harmonic transition-state theory on RPBE//rev-vdW-DF2 run on reaction Al(hfac)(CH3)* → Al(CH3)* + hfac* on Ru(0001), hfac: hexafluoroacetylacetonate finished: lg(k_fwd/s⁻¹) at 200 °C = 1.0, lg(k_fwd/s⁻¹) at 300 °C = 3.2, lg(k_fwd/s⁻¹) at 400 °C = 4.8, log10(k_rev/s⁻¹) at 300 °C, per site at unit coverages = 9.8
harmonic transition-state theory on rev-vdW-DF2 run on *SiH3OH → *SiH2OH + *H over Mo(321) (remark: this method missed its lab check on barriers; it probably has a faster way to split) finished: lg(k_fwd/s⁻¹) at 200 °C = 13.0, lg(k_fwd/s⁻¹) at 300 °C = 13.1, lg(k_fwd/s⁻¹) at 400 °C = 13.1, log10(k_rev/s⁻¹) at 300 °C, per site at unit coverages = 3.1, log10 γ at 300 °C, γ = reaction probability per gas-surface collision = 0.0